## AgBiTe₂ [R3̄m, #166], initial space group P3̄m1
LDA results
remark: doubtful
ΔE (vs. R3̄m phase): -5.69 meV atom⁻¹